Computed values

Compound; Space group; System; Theory; Remark; Result
Ti5Cu2O12; P-1; -; r2SCAN+U+rVV10; -; "calculated density 4.39 g cm⁻³; energy above the lowest-energy combination of other phases 58 meV per atom"
HfGe2; Cmcm; (131) surface; r2SCAN meta-GGA; on (131), next to Ge and Hf; "r2SCAN activation energy for H2 dissociation from the gas phase 0.09 eV; activation barrier E_a for H2(ads) dissociation calculated with the r2SCAN functional 0.53 eV; r²SCAN transition state energy for dissociative chemisorption of H2 0.09 eV; r2SCAN final-state (FS) energy of H2 split into neighbouring adsorbates -0.20 eV"
FeNi7O8; I4/mmm; neutral Ni vacancy; r2SCAN+U; -; M_tot(with vacancy) − M_tot(pristine) 0.00 μ_B
AlCoBe3LaO7; P31c; -; r2SCAN+U; -; theoretical electronic band gap 3.46 eV
Ti2GeSe(101); Pmma; -; r2SCAN+rVV10; -; surface formation energy 1.54 J/m²
Ir3Os12La4As49; R-3; -; DFT (PBEsol); -; average volume per atom 18.4 Å3/atom
Mg17Y9; Cmmm; -; r2SCAN meta-GGA; -; average volume per atom 25.7 Å3/atom
Mo3Ta3N4; P4mm; -; r2SCAN meta-GGA; -; "calculated density 12.72 g cm⁻³; energy above the lowest-energy combination of other phases 62 meV per atom; cohesive energy E_c 6.85 eV atom⁻¹; DOS at the Fermi level 0.30 per eV per atom"
LaSc18Hf5N24; I4/mmm; -; r2SCAN meta-GGA; -; E_form -2.11 eV atom⁻¹
InPd5Hf3; P4/nmm; -; r2SCAN meta-GGA; -; total magnetic moment per atom 0.00 Bohr magnetons per atom
Mn2GeC(10-10); P63/mmc; -; r2SCAN meta-GGA; -; surface formation energy 1.35 J/m²
Li23N8H(0001); P3m1; -; r2SCAN meta-GGA; may be polar; surface formation energy 0.76 J/m²
Au2Ba4Br(0001); R-3m; -; r2SCAN meta-GGA; -; adsorption energy of intact NH3 (r²SCAN) -0.55 eV
Cu2O(130); Pbcm; -; r2SCAN+U+rVV10; perhaps lowered by a distortion; surface formation energy 0.80 J/m²
Mn6Pd7Ge5; Imm2; -; r2SCAN meta-GGA; -; E_form -0.39 eV atom⁻¹
W2Tl6TeO18; P21; -; HSE06 hybrid DFT; -; theoretical electronic band gap 1.84 eV